Computed values

| Compound | Symmetry | System | Theory | Remark | Result |
|---|---|---|---|---|---|
| rhombohedral InGa₂N₃ | R3 | Al_In center (site 2 of 2), 1 in 4 | PBE | - | calculated maximum bandgap in the neighbourhood of the Fermi energy 1.000 eV; calculated energy separation between the highest filled and lowest empty states 1.000 eV |
| Na2CoRuO4 | C2/m | (010) surface, 6.1 Å film | PET-OMat-S (machine-learned potential) | - | surface energy 1.1 J/m2 |
| monoclinic ZrTiGeSi₃(100) slab | C2 | 6.5 Å film | PET-MAD-S 1.6 (machine-learned potential) | - | surface energy 1.6 J/m2 |
| tetragonal Si₂CGe | P4̄m2 | neutral C_Ge center, 32-atom cell | PBEsol | - | DOS within ~0.4 eV of EF 0.168 states/eV per atom |
| orthorhombic InAlSb₂ | Pmn2₁ | neutral V_In center, 32-atom cell | PBEsol | doubtful | net magnetic moment of the simulation cell (spin only) 0.151 μ_B; maximum local spin moment 0.018 μ_B |
| monoclinic FeNiB₂(010) slab | P2₁/m | 4.5 Å film | PBE | doubtful: it includes the strain energy of another functional's geometry | surface energy 2.9 J/m2 |
| monoclinic InAlS₃ | Cm | isolated sheet, 3 layers | PBE+D3 | doubtful | electron affinity χ 5.5 eV |
| tetragonal Co₂NiFe | P4/mmm | - | PBE | - | bulk modulus B0 198 GPa |
| wurtzite GeC(101̄0) slab | - | 11.3 Å film, hydrogen-capped | PBE | - | ionisation energy 4.4 eV |
| AgSe | F-43m | (110) surface, 10.5 Å film | MACE-MPA-0 (machine-learned potential) | - | surface energy 0.2 J/m2 |
| NaSb | P21/c | - | PBEsol | - | minimum atomic pair distance r_min 2.861 Å |
| trigonal SiGe | P3m1 | S_Ge center (site 3 of 6), 1 in 18 | LDA | - | substitution energy E_sub 1.0 eV |